Computed values

lead titanium zirconium sulfide (PbTi2ZrS6) (P4/mmm, No. 123) | DFT (LDA) (remark: doubtful) | DOS within ~0.2 eV of EF: 0.660 states/eV per atom
rock salt aluminum arsenide (Fm-3m, No. 225) | PBE+D3(BJ) | DOS within ~0.2 eV of EF: 0.389 states/eV per atom | mean carrier speed at the Fermi energy: 7.579 10⁵ m/s
zirconium(IV) sulfide (ZrS2) (Fm-3m, No. 225) | GFN1-xTB (tight binding) | DOS within ~0.2 eV of EF: 0.644 states/eV per atom | mean carrier speed at the Fermi energy: 1.250 10⁵ m/s
CHf2N (R-3m, No. 166) | MS2 | DOS within ~0.2 eV of EF: 0.216 states/eV per atom | mean carrier speed at the Fermi energy: 9.278 10⁵ m/s
α-tantalum hemicarbide (P-3m1, No. 164) | DFT (r2SCAN) | DOS within ~0.2 eV of EF: 0.222 states/eV per atom | mean carrier speed at the Fermi energy: 4.974 10⁵ m/s
TiTaMo4 intermetallic (P2/m, No. 10), +1.5% biaxial strain in the (001) plane, other dimensions held | DFT (r2SCAN) | DOS within ~0.2 eV of EF: 0.802 states/eV per atom | strain energy per atom: 10.23 meV atom⁻¹ | ⟨σ∥⟩ (tension positive): 7.056 GPa
silver aluminium telluride (AgAlTe2) (Amm2, No. 38) | PBE+D3 | DOS within ~0.2 eV of EF: 0.241 states/eV per atom | mean carrier speed at the Fermi energy: 9.188 10⁵ m/s
rock-salt TaC (Fm-3m), +1.5% biaxial strain in the (110) plane | DFT (LDA) | DOS within ~0.2 eV of EF: 0.320 states/eV per atom | mean carrier speed at the Fermi energy: 9.289 10⁵ m/s
molybdenum vanadium carbide (MoVC2) (P-3m1, No. 164) | DFT-PBE | DOS within ~0.2 eV of EF: 0.731 states/eV per atom | mean carrier speed at the Fermi energy: 3.088 10⁵ m/s
lanthanum nitride (LaN) (Fm-3m, No. 225), on the lattice of TmN | DFT-PBE | DOS within ~0.2 eV of EF: 0.366 states/eV per atom | G_VRH: 70.67 GPa | Hill-averaged Young's modulus: 196.3 GPa | elastic stiffness constant C11: 523.2 GPa | elastic stiffness constant C12: 181.3 GPa | elastic stiffness constant C44: 35.34 GPa
FeCoNi6 intermetallic (P4/mmm, No. 123) | DFT-PBEsol | DOS within ~0.2 eV of EF: 1.288 states/eV per atom | spin polarization around the Fermi energy: -76.22 % | maximum local spin moment: 2.792 μ_B
Ag2O4PdSi (I-4m2, No. 119) | DFT-PBEsol | DOS within ~0.2 eV of EF: 0.324 states/eV per atom
CuPSbTi (P3m1, No. 156), at 2 GPa | rSCAN | DOS within ~0.2 eV of EF: 0.368 states/eV per atom | mean carrier speed at the Fermi energy: 5.951 10⁵ m/s
epsilon-tantalum mononitride (P-62m, No. 189), -0.75% biaxial strain in the (10-10) plane | DFT (LDA) | DOS within ~0.2 eV of EF: 0.099 states/eV per atom
orthorhombic NiGe (Pnma) | DFT-PBE | DOS within ~0.2 eV of EF: 0.322 states/eV per atom
CN3VZr3 (Amm2, No. 38) | DFT-PBEsol | DOS within ~0.2 eV of EF: 0.408 states/eV per atom | spin polarization around the Fermi energy: 7.15 % | maximum local spin moment: 0.492 μ_B
yttrium monochloride (YCl), ultrathin sheet | WC | DOS within ~0.2 eV of EF: 1.604 states/eV per atom
B11 ZrAg (P4/nmm) | LDA (VWN) | DOS within ~0.2 eV of EF: 0.581 states/eV per atom | mean carrier speed at the Fermi energy: 4.669 10⁵ m/s
TaGe (F-43m) | WC | DOS within ~0.2 eV of EF: 0.855 states/eV per atom | mean carrier speed at the Fermi energy: 3.672 10⁵ m/s
strontium gold silicide (SrAuSi3) (I4mm, No. 107), +0.75% biaxial strain in the (001) plane | revPBE+D3(BJ) | DOS within ~0.2 eV of EF: 0.257 states/eV per atom | strain energy per atom: 1.197 meV atom⁻¹ | ⟨σ∥⟩ (tension positive): 1.020 GPa
ordered Ta0.5Nb0.5C (P3m1, No. 156), on the lattice of TaNbN2 | DFT (r2SCAN) | DOS within ~0.2 eV of EF: 0.626 states/eV per atom | mean carrier speed at the Fermi energy: 4.314 10⁵ m/s
ruthenium tetraboride (RuB4) (Pnnm, No. 58), at 6 GPa | revPBE | DOS within ~0.2 eV of EF: 0.242 states/eV per atom
GaBBi2 (P3m1), +0.8% biaxial strain in the (0001) plane | DFT-PBE | DOS within ~0.2 eV of EF: 0.229 states/eV per atom | ⟨σ∥⟩ (tension positive): 0.734 GPa
Pb2FeNbO6 (P4/mmm) | DFT (r2SCAN) | DOS within ~0.2 eV of EF: 0.119 states/eV per atom | spin polarization around the Fermi energy: -46.39 % | maximum local spin moment: 4.042 μ_B [experimental value: PbFe0.5Nb0.5O3 (alloy, rhombohedral perovskite, R3): ordered moment 2.55 μB (polycrystal, for Fe, 4.2 K, neutron diffraction)]
AsFHg2 (R3m, No. 160) | DFT (LDA) | DOS within ~0.2 eV of EF: 0.205 states/eV per atom
NiSc intermetallic (Pm-3m, No. 221) | DFT (LDA) (remark: doubtful: the k-mesh, or the interpolation on it, may be too coarse) | DOS within ~0.2 eV of EF: 0.620 states/eV per atom
C5NbSi4 (I-4m2, No. 119), +1% uniaxial strain along [001], other dimensions held | BLYP | DOS within ~0.2 eV of EF: 0.352 states/eV per atom
TiFe3N (Pm-3m) | optB88-vdW | DOS within ~0.2 eV of EF: 0.742 states/eV per atom | spin polarization around the Fermi energy: 35.77 % | maximum local spin moment: 0.661 μ_B
NbPtS2Se2 (C2/m, No. 12) | DFT (LDA) | DOS within ~0.2 eV of EF: 0.593 states/eV per atom
gold barium tin oxide (Au2BaSnO4) (P-3m1, No. 164) | DFT-PBE | DOS within ~0.2 eV of EF: 0.704 states/eV per atom
FePtNi intermetallic (P3m1, No. 156) | DFT-PBEsol | DOS within ~0.2 eV of EF: 0.844 states/eV per atom | mean carrier speed at the Fermi energy: 4.140 10⁵ m/s | spin polarization around the Fermi energy: -57.35 % | maximum local spin moment: 2.806 μ_B
BaPdNiAs2 (I-4m2), +1% biaxial strain in the (110) plane | vdW-DF | DOS within ~0.2 eV of EF: 0.779 states/eV per atom | strain energy per atom: 1.218 meV atom⁻¹ | ⟨σ∥⟩ (tension positive): 0.597 GPa